First-principles data

We ran r²SCAN on cubic perovskite CsSrF3 and found that its ΔE_f is -3.7 eV atom⁻¹.
We ran r²SCAN on Lu4Os7Ge6 in Im-3m, no. 229 and found that its magnetic moment is 0.1 Bohr magnetons per atom.
We ran r²SCAN on LaMnO3 in Pnma and found that its maximum local magnetic moment is 3.39 μ_B, its magnetisation μ_0M is 0.78 T and its magnitude of the spin polarisation P at the Fermi energy is 100 %. When LaMnO3 (Pnma) is measured, the ordered moment is 3.7 μB (orthorhombic, for Mn, 4.2 K).
When CsTlHfO3 in P21/m is calculated with HSE06, the theoretical smallest valence-to-conduction band separation at the same k-point is 3.28 eV, the calculated density is 6.49 g/cm^3 and the signed distance to the hull of all other phases (positive above) is 25 meV/atom.
We ran PET-OMat, Reuss's bound at 300 K, on a structure that the potential relaxed and DFT didn't on Cr2ReO6 in P42/mnm, no. 136 and found that its bulk modulus in the Reuss approximation at 300 K computed with a machine-learned force field is 191.4 GPa.
When HgSO4 in C2, no. 5 is calculated with r²SCANh, the magnetic moment is 0.0 Bohr magnetons per atom.
We ran derived from the RPA on formation and cohesion (on PBEsol's orbitals) on BeGeN2 in Pmc21, no. 26 and found that its RPA-calculated energy of formation per atom of nitrogen is -1.45 eV.
We ran r²SCAN+U on VWO4 in I41md, no. 109 and found that its ΔE_f is -2.3 eV atom⁻¹.
We ran r²SCAN on Co2ZnAl4 in C2/m and found that its maximum local magnetic moment is 0.22 μ_B, its magnetisation μ_0M is 0.04 T, its magnitude of the spin polarisation P at the Fermi energy is 59 % and its magnetic energy difference ΔE = E_other − E_FM (lowest-energy other order) is 5 meV per magnetic atom.
We ran r²SCAN+D4 on GeH3Br in P21/c, no. 14 and found that its magnetic moment is 0.0 Bohr magnetons per atom.
We ran r²SCAN on NaCuF3 in Pnma, no. 62 and found that its mean atomic volume is 12 Å³/atom.
We ran r²SCAN on Li4SmHg3 in Cmcm, no. 63 and found that its mean atomic volume is 20 Å³/atom.
When K2Na3V5O10 in R-3m, no. 166 is calculated with r²SCAN, the ΔE_f is -2.3 eV atom⁻¹.
We ran r²SCAN+rVV10 on BaPdCl6 in R-3m, no. 166 and found that its calculated density is 3.79 g/cm^3, its signed distance to the hull of all other phases (positive above) is 36 meV/atom and its cohesive energy (E_coh) is 3.32 eV atom⁻¹.
We ran PET-OMat, by classical dynamics on NaFeO2 in I-42d (element: Na, temperature: 800, vacancies: 2) and found that its log₁₀ D*(Na) (value or upper bound, 800 K, 2% Na vacancies, uMLIP MD) is -6.03 cm²/s, its log₁₀ Na-ion conductivity (or upper bound) at 800 K with 2% Na vacancies from MD with a universal interatomic potential is -1.16 S/cm and its activation energy for Na diffusion with 2% Na vacancies from MD with a universal potential is 0.24 eV.
We ran r²SCAN on Mg2Ni6BH in Fm-3m and found that its calculated density is 6.65 g/cm^3, its signed distance to the hull of all other phases (positive above) is -5 meV/atom, its cohesive energy (E_coh) is 4.23 eV atom⁻¹ and its density of states at the Fermi level is 0.08 per eV per atom.
We ran r²SCAN on ScMnAl in Imma, no. 74 and found that its ΔE_f is -0.4 eV atom⁻¹.
When MgCo6B6 in Cmmm is calculated with r²SCAN, the mismatch between the occupied Co d states and those of Pd is 0.51 eV.
We ran r²SCAN+rVV10 on Li2MgSnSe4 in P2/m, no. 10 and found that its mean atomic volume is 21 Å³/atom.
We ran DD-r²SCANH on K2(ClO2)(ClO4) in P21/m, no. 11 and found that its minimum direct energy gap less the fundamental gap with the dielectric-dependent hybrid DD-r²SCANH is 0.00 eV.
When Re3AsS3 in R-3 is calculated with r²SCAN, the mean atomic volume is 19 Å³/atom.
We ran r²SCAN+U on BaGdFe2O5 in Pmma, no. 51 and found that its maximum local magnetic moment is 6.89 μ_B, its magnetisation μ_0M is 0.00 T and its magnetic energy difference ΔE = E_other − E_FM (lowest-energy other order) is -115 meV per magnetic atom.
When CuCN in Cmc21, no. 36 (spin polarization neglected) is calculated with r²SCAN, the ΔE_f is 0.4 eV atom⁻¹. Experimentally, CuCN (phase not stated) has a formation enthalpy of 96.2 kJ/mol (298 K).
We ran r²SCAN on NaGa2H7 in R-3c, no. 167 and found that its mean atomic volume is 16 Å³/atom.